Computed values

DFT-PBEsol predicts that Mn_Cr in CrMo3N4 in P-6m2, #187 (1 in 4) has a ΔE_sub of 0.83 eV.
SevenNet-0 (machine-learned potential) predicts that O substituting for N (4-fold site) in AlB2N3 in Imm2 (1 in 15) has a ΔE_sub of -2.24 eV.
vdW-DF-cx predicts that Si_Ga (next to 1 In and 3 Se) in Ga2In2Se3Te in P3m1, #156 (1 in 8) (remark: doubtful: it includes the strain energy of another functional's geometry) has a ΔE_sub of 1.60 eV.
DFT-PBEsol predicts that Se_Sb (site 2 of 4) in Ga3InSb4 in R3m, #160 (1 in 16) (remark: doubtful: it includes the strain energy of another functional's geometry) has a ΔE_sub of -0.16 eV.
DFT-PBEsol gives La_Zr in HfZrO4 (HZO) in Pc, #7 (1 in 4) a ΔE_sub of 3.47 eV.
MACE-MPA-0 (machine-learned potential) predicts that Pt_Cu in Heusler Cu2InSc (1 in 16) has a ΔE_sub of -1.31 eV.
DFT-r2SCAN predicts that O_N in MoN2V in P-3m1, #164 (1 in 18) (remark: doubtful: it includes the strain energy of another functional's geometry) has a ΔE_sub of -1.41 eV.
SevenNet-l3i5 (machine-learned potential) predicts that Cr_Mo (next to 6 Se) in MoSeTe in P-6m2, #187 (1 in 8) (remark: doubtful: it includes the strain energy of another functional's geometry) has a ΔE_sub of 0.79 eV.
MACE-MPA-0 (machine-learned potential) gives B_Ga in GaAs (gallium(III) arsenide) (1 in 16) a ΔE_sub of 1.69 eV.
SevenNet-l3i5 (machine-learned potential) predicts that Ti_Lu in Al8CoLu2 in Cmmm, #65 (1 in 6) has a ΔE_sub of 0.22 eV.
DFT-PBEsol predicts that In_Al (site 5 of 5) in Al10MoW in P312, #149 (1 in 30) has a ΔE_sub of 1.14 eV.
r2SCAN+rVV10 gives Se_O in HfO2 (hafnia) in P-3m1, #164 (1 in 18) (remark: doubtful: it includes the strain energy of another functional's geometry) a ΔE_sub of 3.72 eV.
optB86b-vdW gives Sc_Ca in cotunnite-type calcium hydride (1 in 8) (remark: doubtful: it includes the strain energy of another functional's geometry) a ΔE_sub of 1.09 eV.
MACE-MPA-0 (machine-learned potential) gives Sn_Ga in GaIn3P3Sb in R3m, #160 (1 in 4) a ΔE_sub of 0.81 eV.
PET-MAD-S 1.6 (machine-learned potential) predicts that Zr_Ta in α-tantalum metal (1 in 32) has a ΔE_sub of 0.38 eV.
DFT-PBE predicts that Ga_Si (site 2 of 2) in C2SiV in P3m1, #156 (1 in 8) has a ΔE_sub of 1.47 eV.
r2SCAN+rVV10 gives Nb_Ti in a sheet of S8SnTi3 (1 in 9) (remark: doubtful: it includes the strain energy of another functional's geometry) a ΔE_sub of 0.93 eV.
DFT-PBEsol gives Mg substituting for Ti (site 3 of 3) in Ti3Co4Al5 in Pm (1 in 6) a ΔE_sub of 1.38 eV.
SevenNet-0 (machine-learned potential) gives Ta substituting for Pb (site 2 of 2) in LiBiPb2O6 in R3 (1 in 6) a ΔE_sub of -7.13 eV.
DFT (LDA) predicts that Ti_V in wakefieldite (yttrium orthovanadate) (1 in 6) (remark: doubtful: it includes the strain energy of another functional's geometry) has a ΔE_sub of 1.42 eV.
r2SCAN+D3(BJ) predicts that P substituting for Te (site 1 of 4) in WSTe in P3m1 (1 in 12) has a ΔE_sub of 0.09 eV.
DFT-PBE predicts that As_Si (site 3 of 4) in Pt3Si4Zr in Pm, #6 (1 in 16) has a ΔE_sub of 0.24 eV.
revPBE predicts that H_O (next to 3 In and 1 Zn) in CdIn4O8Zn in I-4m2, #119 (1 in 16) (remark: doubtful: it includes the strain energy of another functional's geometry) has a ΔE_sub of 3.73 eV.
DFT (LDA) gives Se substituting for Te in SnPbTe2 in R-3m (1 in 14) (remark: doubtful: it includes the strain energy of another functional's geometry) a ΔE_sub of -0.17 eV.